{"formula": "3C-SiC", "sg": "F-43m", "case": "Sn substitutional on Si (Sn_Si), neutral point defects, number density 1·10²⁰ cm⁻³", "xc": "PBEsol (partly with r2SCAN force constants) + T-matrix and Boltzmann transport", "remark": "the same calculation in r2SCAN missed its lab check; may not be converged in the phonon mesh; from a small supercell, whose images affect the defect strongly", "lattice thermal conductivity at 200 K [W/(m K)]": 257, "lattice thermal conductivity at 400 K [W/(m K)]": 155, "lattice thermal conductivity at 600 K [W/(m K)]": 111}